Simulation summary

DFT (PBE) gives monoclinic Pb2S6O6(SO4) (C2) a volume of 19.8 Å³/atom.
r2SCAN+U gives Cs5Ni2B3O10 (P2) a largest atomic moment of 0.77 μB, a magnetisation of 0.00 T and a lead of parallel spins over the best other order of -6 meV per magnetic atom.